Simulation summary

## Pnma Nd2S3(101) covered by P4/mmm Sr2Nb5O9(001)
r2SCAN+rVV10 results
remark: this method failed a lab check: work of separation
work of separation: 1.34 J m⁻²

## P3121 Te(10-10) covered by P-6m2 WN(10-10)
r2SCAN+rVV10 results
remark: this method failed a lab check: work of separation
work of separation: 1.16 J m⁻²